DFT results

crystal  symmetry  theory  net moment [μB/atom]
TiGeO3  R-3  HSE06+D3  0.00
InCdAsS  P3m1  r²SCAN+rVV10  0.00
PtTh3  Pnma  DFT (r2SCAN)  0.00
Ga3O3N  R-3m  r²SCAN+rVV10  0.00
ZrMoO5  C2/c  hybrid DFT (HSE06)  0.00
CdBeSi2P4  I-4  r²SCAN+rVV10  0.00
Cr4SiS8  F-43m  r²SCAN+U  0.00
orthorhombic Nb2Bi2SrO9  -  HSEsol  0.00
Be2RhNi  Fm-3m  DFT (r2SCAN)  0.00
MoSr3N4  C2/c  hybrid DFT (HSE06)  0.00
AgLi2  P6/mmm  r²SCAN+rVV10  0.00
IrFe5  P-3m1  DFT (r2SCAN)  2.44
ScMnBi2O6  P21/c  DFT (r2SCAN)  0.00
Nb6MoRu  R-3m  r²SCAN+rVV10  0.00
Nb2TiZnO8  P2  DFT (r2SCAN)  0.00
wurtzite ZnTe  -  HSEsol  0.00